| formula | space group | case | functional | remark | result | experiment |
|---|---|---|---|---|---|---|
| CaAl2Se4 | Cccm | In substituting for Al, 1 in 12 | hybrid DFT (HSE06) | - | calculated largest gap near E_F 3.573 eV; calculated energy gap between occupied and unoccupied states 3.573 eV | - |
| ordered Mg0.375Zn0.625O | No. 42 | In atom occupying a Mg lattice site (site 2 of 2), sublattice concentration 1/6 | r2SCAN+D3(BJ) | - | calculated largest gap near E_F 1.533 eV; calculated energy gap between occupied and unoccupied states 0.000 eV | - |
| ordered AlTa0.5Nb0.5O4 | No. 8 | - | AM05 | - | calculated largest gap near E_F 3.620 eV; calculated energy gap between occupied and unoccupied states 3.620 eV | - |
| MnSnF6 | No. 2 | Fe atom occupying a Mn lattice site, sublattice concentration 1/4 | DFT (r2SCAN) | doubtful | calculated largest gap near E_F 1.581 eV | - |
| rutile SnO2 | P42/mnm | - | mTASK | - | calculated largest gap near E_F 2.683 eV; calculated energy gap between occupied and unoccupied states 2.683 eV | band gap = 3.6 eV (tetragonal) |
| Mg3N2 | No. 206 | Cd atom occupying a Mg lattice site, sublattice concentration 1/24 | r2SCAN+rVV10 | - | calculated largest gap near E_F 1.924 eV; calculated energy gap between occupied and unoccupied states 1.924 eV | undoped Mg3N2 (anti-bixbyite, Ia-3): band gap = 2.8 eV |
| KAu2PSe4 | No. 23 | neutral vacant Au site, periodic cell with 32 atoms | DFT (r2SCAN) | - | calculated largest gap near E_F 1.292 eV; calculated energy gap between occupied and unoccupied states 0.000 eV | - |
| ordered Sn0.5GeSi1.5N4 | No. 44 | - | r2SCANh | - | calculated largest gap near E_F 3.484 eV; calculated energy gap between occupied and unoccupied states 3.484 eV | - |